Task: estimate the HSE06 result for Sr4Mo3O10 (strontium molybdenum oxide) (I4/mmm).
Answer: computed band-gap energy 0.0 eV

Q: What does G0W0 with spin-orbit coupling give for MgBe2Te3 (magnesium beryllium telluride) (Cc)?
A: The computed band-gap energy is 3.1 eV.

Q: What does DD-r2SCANH with spin-orbit coupling give for CaCd3O4 (calcium cadmium oxide) (Imm2)?
A: The computed band-gap energy is 2.2 eV.

Q: What does r2SCAN give for La2Ru3Ge5 (lanthanum ruthenium germanide) (Ibam)?
A: The computed band-gap energy is 0.0 eV.